Simulation summary

* S3SeSnTi (P3m1, #156), neutral V_Se center, simulation box of 24 atoms: HSE03 total spin magnetic moment of the cell 2 Bohr magnetons, largest atomic spin magnetic moment 0.629 Bohr magnetons
* Bi4GeTe7 (P-3m1, #164), neutral V_Bi center (site 2 of 2), 36-atom supercell, referenced to the pure elements: LDA (remark: doubtful: it includes the strain energy of another functional's geometry) ΔEf 3.09 eV
* CdSe (Cmc21, #36), neutral Cd_i center, 32-atom simulation cell, -0.8% equibiaxial strain parallel to (11-20): r2SCAN (remark: doubtful) computed maximum bandgap in the neighbourhood of the Fermi energy 0.701 eV [observed: undoped CdSe (phase not stated): band gap = 1.74 eV (direct, approximate)]
* Ga6Te2SeS3, sheet: HSE06 computed band gap 2.54 eV
* Al5Ni(001) slab (P2/m, #10), thickness t = 6.5 Å: r2SCAN surface energy 0.95 J m-2
* Ru2TaTi(110) slab (P4/mmm, #123), thickness t = 4.3 Å: r2SCAN work function 4.36 eV
* Ga3AlN4 (P3m1), (11-20) surface, 6.3 Å film: PBEsol surface energy 1.98 J m-2
* GaInMgO4 (R3m, #160): r2SCAN unit-cell edge length a 3.337 Å, unit cell dimension c 25.28 Å
* N2SiZn(11-20) slab (R3m, #160), thickness t = 9.2 Å: HSE06@PBE computed minimum direct band gap 2.572 eV
* NbO6Ta2W (Cm, #8): revTPSS (remark: doubtful: it includes the strain energy of another functional's geometry) E_f -2.00 eV per atom
* ordered MoS0.5Se1.5 (Cm, #8), two-dimensional structure, thickness 1 layer: PBE+D3(BJ) cleavage energy 0.54 J m-2
* SrCaHfZrO6 (I-4): r²SCAN+rVV10 (remark: doubtful: it includes the strain energy of another functional's geometry) E_mix (ref. SrCaHf2O6 and SrCaZr2O6, both I-42m) 0.180 meV/atom